Simulation summary

| Compound | Symmetry | Theory | Lowest zone-center optical phonon frequency (negative if imaginary) [1/cm] |
|---|---|---|---|
| HgMn2S3 | P3m1, no. 156 | MACE-MPA-0 (machine-learned potential) | 19.49 |